First-principles data

an adatom of H on free-standing monolayer WS2 (2H) under 2% biaxial tension was studied in hybrid DFT (HSE06) (remark: such sites, shapes and spins missed their lab check), where its elevation of the hydrogen atom above the sheet's outer plane of atoms with charge 0 equals 1.10 Å, its Bader charge on H (q = 0) equals 0.02 e, its net magnetic moment from spin at q = -1 equals 0.0 Bohr magnetons, its dNN(H–S), q = -1 equals 1.41 Å, its elevation of the hydrogen atom above the sheet's outer plane of atoms with charge -1 equals 1.11 Å and its Bader charge on H (q = -1) equals -0.06 e.